{"compound": "FeTeSe (100)", "space_group": "Pmn2_1", "system": "5.6 Å slab", "method": "SevenNet-0+D3(BJ) (machine-learned potential)", "surface energy σ [J m-2]": 1.10}
{"compound": "ordered Hf0.5Zr0.5N (001)", "space_group": "I4_1/amd", "system": "4.5 Å slab", "method": "PET-OMAD-S (machine-learned potential)", "surface energy σ [J m-2]": 1.47}
{"compound": "CuAl3 (111)", "space_group": "Pm-3m", "system": "11.2 Å slab", "method": "PBEsol", "surface energy σ [J m-2]": 0.93}
{"compound": "Ru2Pt", "space_group": "Immm", "system": "(001) surface, 8.3 Å film", "method": "r²SCAN+D3(BJ)-ATM", "remark": "doubtful: it includes the strain energy of another functional's geometry", "surface energy σ [J m-2]": 3.61}
{"compound": "FePdNi2", "space_group": "I4/mmm", "system": "(100) surface, 3.6 Å film", "method": "PBEsol", "surface energy σ [J m-2]": 2.32}
{"compound": "pyrite-type ZnSe2", "space_group": "Pa-3", "system": "(110) surface, 4.5 Å film", "method": "PET-MAD-S 1.6 (machine-learned potential)", "surface energy σ [J m-2]": 0.30}
{"compound": "L12 PdNi3 (111)", "system": "8.4 Å slab", "method": "PBE", "surface energy σ [J m-2]": 1.67}
{"compound": "HfWO4 (101)", "space_group": "P4/mmm", "system": "11.4 Å slab", "method": "PBE", "remark": "doubtful: it includes the strain energy of another functional's geometry", "surface energy σ [J m-2]": 0.83}
{"compound": "HfZr2CN2 (010)", "space_group": "Immm", "system": "9.2 Å slab", "method": "PBE", "surface energy σ [J m-2]": 1.45}
{"compound": "TiFeSb4 (100)", "space_group": "I422", "system": "10.0 Å slab", "method": "SevenNet-l3i5 (machine-learned potential)", "surface energy σ [J m-2]": 0.24}
{"compound": "alpha-anhydrous cadmium sulfate (100)", "space_group": "Pmn2_1", "system": "13.0 Å slab", "method": "r²SCAN+D3(BJ)", "surface energy σ [J m-2]": 0.62}
{"compound": "wolframite-type ScTaO4", "space_group": "P2/c", "system": "(001) surface, 7.7 Å film", "method": "PET-OMAD-S (machine-learned potential)", "surface energy σ [J m-2]": 1.51}
{"compound": "Co2NiAl (100)", "space_group": "I4/mmm", "system": "5.3 Å slab", "method": "SevenNet-l3i5 (machine-learned potential)", "surface energy σ [J m-2]": 2.17}
{"compound": "Sc3Cd (0001)", "space_group": "P6_3/mmc", "system": "13.0 Å slab", "method": "PBEsol", "remark": "doubtful: it includes the strain energy of another functional's geometry", "surface energy σ [J m-2]": 1.31}
{"compound": "lithium iron dioxide (11-20)", "space_group": "R-3m", "system": "5.6 Å slab", "method": "PBEsol", "surface energy σ [J m-2]": 1.41}
{"compound": "In2Te2S (010)", "space_group": "Cm", "system": "8.5 Å slab", "method": "PBEsol", "remark": "doubtful: it includes the strain energy of another functional's geometry", "surface energy σ [J m-2]": 0.23}